Calculated properties

hybrid DFT (HSE06) run on c-Si, Al-N pair (Al_{Si}–N_{Si}), charge -1, spin 1/2, about Cs symmetry, nucleus: Si with 4 Si at 2.33 to 2.35 Å, 2.33 Å from the atom with the most spin (remark: the isotropic part lacks core polarization) finished: eigenvalue of A(²⁹Si) closest to zero = 8.50 MHz, intermediate-magnitude principal value of the ²⁹Si hyperfine tensor = 10.7 MHz, ²⁹Si principal hyperfine coupling constant of largest magnitude = 12.2 MHz
rev-vdW-DF2//r2SCAN+rVV10 run on bare Cu(111), reaction HfCp(NMe2)3 → C11H22HfN3* + H* (by C-H scission; HfCp(NMe2)3 = (cyclopentadienyl)tris(dimethylamido)hafnium) at a full inhibitor layer of HCOOH (bound by HCOOH → CHO2* + ½ H2; 6.7 per nm²), 1.48 nm² cell (remark: not checked against measurements; the inhibitors move aside, over an unknown barrier) finished: reaction energy to the adsorbed products, relative to the separated reactants = -0.83 eV
scalar-relativistic CCSD(T) run on single gas-phase pair of neutral Cr and Ga atoms, unrestricted formalism, lowest electronic state obtained (remark: unlike r2SCAN's) finished: number of spin-up minus spin-down electrons with the atoms 1.6 Å apart = 3
CCSD(T)//PBE0-D3(BJ) run on gas-phase reaction InEt2(hmds) + H2O → InEt2(OH) + SiMe3(NHSiMe3), hmds: bis(trimethylsilyl)amido (remark: not checked against measurements; the saddle lies below the separated products; the reactants first form a complex; the barrier from the reactants' complex may be much higher) finished: HTS − ΣH(separated reactants) at 298 K, one step = -20.7 kJ/mol
G₀W₀@r2SCAN + r2SCAN relaxation energies run on cubic B1 N1 (F-43m), As substituting for B (remark: the host's gap may be too narrow; not converged with the cell's size; not checked against measurements) finished: (+/0) level relative to the valence band maximum = 4.80 eV
HSE06 ΔSCF on r2SCAN geometries run on α-quartz SiO2 (P3221), N-Li pair (N_{O}–Li_{i}), charge 0, atom: Si with 1 N at 1.63 Å, 3 O at 1.63 to 1.69 Å and 1 Li at 2.52 Å, 1.6 Å from the defect (remark: such values missed their lab check; the frozen core may make Si's shifts 10 to 20% too large) finished: ΔBE(Si 2p) vs. defect-free bulk = -1.12 eV
PBEsol + Landauer transport run on Co at the (10-11)[1-210] symmetric tilt grain boundary in hcp Ru, replacing Ru, 1.52 solute atoms per nm² (remark: the same calculation in r2SCAN missed its lab check on pure metals' clean boundaries; the functionals differ widely on the added resistance; what a magnetic solute adds depends strongly on the functional; the functionals differ on the solute's moment; may not be converged; its magnetic state is unsure) finished: impurity-induced excess boundary resistance (resistance × area) = 0.020 fΩ m², specific resistance = 0.304 fΩ m², mean probability of electron backscattering at the interface = 32.9 %, Landauer conductance per unit area = 1.084 ×10¹⁵ S/m²
r2SCAN with half a core hole run on amorphous indium gallium zinc oxide with an atomic ratio of In:Ga:Zn = 5:1:6, O atom (neighbours In at 2.10 Å (which has 4 O), Zn at 2.14 Å (5 O), In at 2.16 Å (5 O), Zn at 2.24 Å (5 O)), quenched structure 2, no defects, broadening of 1 eV, energy axis shifted so the ZnO peak matches experiment (remark: not checked against measurements; a learned potential made the glass) finished: X-ray absorption cross-section σ at O K-edge peak 1 of 3 = 1.02 Mb, cross section at the 2nd of 3 maxima in the O K-edge NEXAFS = 1.01 Mb, O K-edge XANES peak cross-section (peak 3 of 3) = 0.97 Mb